First-principles data

Crystal  Symmetry  System  Theory  Remark  Result
vacancy of Sn beside an adatom of H in free-standing monolayer 1T-SnS2  -  -  rev-vdW-DF2  a lower bound, as the guest's own compounds aren't counted; not checked against measurements  formation energy when neutral (Sn-rich, with H from H2 gas) 3.19 eV; formation energy when neutral (S-rich, with H from H2 gas) 2.08 eV
SiF2CH3(ads) → SiFCH3(ads) + F(ads) on NiSi(010) (Ni/Si termination, b < a < c)  -  -  r²SCAN+rVV10//rev-vdW-DF2  not checked against measurements  reaction energy (each species adsorbed separately) -0.52 eV
the second transition state in the aqueous cleavage of the Si-N bond of SiF3-NHSiH3 (a cluster model of silicon nitride) by OH⁻  -  4 further explicit waters, etchant at 1 mol/L, associative path; at this point: H transfer  ωB97M-V/SMD//B3LYP-D4  -  Si-N Wiberg bond order (bond to the leaving group) 0.51; intrinsic atomic orbital charge on the central Si 1.98 e; intrinsic atomic orbital charge on the leaving N -1.04 e
an extra Mn atom in organosilicate glass (SiCOH) with two methyl groups to three Si  -  charge +1, mean over cells  HSE06 on r²SCAN geometries  not checked against measurements; the glass is a bond-switching model  barrier to migrate 10 Å from its lowest site 0.71 eV
NO adsorbed on Ru(0001) precovered with 2.9 tmm per nm²  -  1.02 nm² cell, tmm: trimethylenemethane  rev-vdW-DF2  this method missed its lab check on clean surfaces  adsorption energy (negative if bound) -2.84 eV; change in adsorption energy from the clean surface (positive if weaker) 0.02 eV
CCCC(C)O* → CCCCC* + O* on Al/Cu-terminated θ-CuAl2(101)  -  -  rev-vdW-DF2  the surface itself rearranges  C-O distance in the transition state (breaking bond) 1.86 Å; magnitude of the transition state's imaginary frequency (rigid slab) 433 cm-1; net Bader charge on the adsorbate in the transition state -4.48 e; zero-point correction to the forward barrier -0.08 eV
first transition state in the aqueous cleavage of the Sc-O bond of Sc(OH)2(H2O)-OSi(OH)3 (a cluster model of a silicate of Sc) by HCl  -  3 further explicit waters, etchant at 1 mol/L, its parts already together, a path on which the metal first binds the new group; at this point: Sc-Cl forms  ωB97M-V/SMD//B3LYP-D4  -  Sc-O Wiberg bond order (bond to the leaving group) 0.68; intrinsic atomic orbital charge on the central Sc 1.38 e; intrinsic atomic orbital charge on the leaving O -1.00 e; Sc-Cl Wiberg bond order (forming bond) 0.13
BN  F-43m  Si on B's site next to a vacancy of N, charge 0, spin 1, about C3v symmetry, nucleus: B with 4 N at 1.56 to 1.58 Å, 4.66 Å from the atom with the most spin, mean of 3 alike  r²SCAN on HSE06 geometries  -  quadrupole coupling eQVzz/h of ¹¹B 0.15 MHz; net spin on the atom (in its Voronoi cell) 0.005 electrons
decomposition of adsorbed HCO to adsorbed CH and adsorbed O on silicon-terminated HfSi(210) (indexed with b < c < a)  -  -  harmonic transition-state theory on r²SCAN+rVV10//rev-vdW-DF2  the same calculation in rev-vdW-DF2 missed its lab check on barriers  log10 of the forward rate constant in s⁻¹ (200 °C) 5.2; log10 of the forward rate constant in s⁻¹ (300 °C) 6.6; log10 of the forward rate constant in s⁻¹ (400 °C) 7.6; log10 of the backward rate constant in s⁻¹ (300 °C, per site at unit coverages) -8.7
SiH2Cl2 adsorbate on the Si termination of CoSi2(111) with an existing CO adlayer (3.6 CO nm⁻²)  -  A = 1.12 nm²  rev-vdW-DF2  -  Cl-Si bond length within the adsorbate 2.06 Å; Si-H bond length within the adsorbate 1.48 Å
wurtzite GaN  P63mc  Fe on Ga's site next to O on N's site, charge 0, spin 2, about Cs symmetry, nucleus: N with 3 Ga at 1.90 to 1.92 Å and 1 Fe at 2.07 Å, 2.07 Å from the atom with the most spin  HSE06  -  net p spin on the atom (in its PAW sphere) 0.021 electrons
bulk SnF4 crystal  I4/mmm  etch reaction SnF4(s) + 3 Hacnac(g) → SnF(acnac)3(g) + 3 HF(g) (acnac = 4-iminopent-2-en-2-olate)  r²SCAN+rVV10  -  overall reaction energy per atom removed 1.88 eV